## L12 ZrAl3 (space group Pm-3m), face: (1 1 1), rich: Al
r²SCAN results
surface energy of the most stable (111) termination in the Al-rich limit: 1.08 J m⁻²
(111) work function (most stable termination, Al-rich limit): 4.40 eV